Calculated properties

formula; case; functional; remark; result
α-cristobalite SiO2(101) slab terminated by 4.9 single Si–OH groups per nm² of surface; "etch step (*O)2HfF2 + H2O(g) → (*O)HfF2(OH) + *OH (H2O breaking the Hf-O back bond; once the site has reacted with 1 HF; Hf in place of the reacting Si atom; the site also has a dative bond to *OH), 1.63 nm² surface cell"; HSE06-D3(BJ)//r2SCAN+rVV10; r2SCAN+rVV10 missed its lab check on barriers; "barrier height ΔE‡ above the adsorbed pre-reaction complex 0.98 eV; transition-state energy relative to the separated reactants 0.08 eV; reverse activation barrier measured from an intermediate state 0.04 eV"
Si(100)-(2×1):H with one H per dimer atom; reaction MoO2Cl2 → MoOCl2* + O*, 1.18 nm² supercell; HSE06-D3(BJ)//r2SCAN+rVV10; "r2SCAN+rVV10 missed its lab check on barriers; a lower, reacted state exists; a spin crossing wasn't calculated; a structure isn't fully relaxed; the path was followed in a higher electronic state"; barrier height measured from the adsorbed state 1.18 eV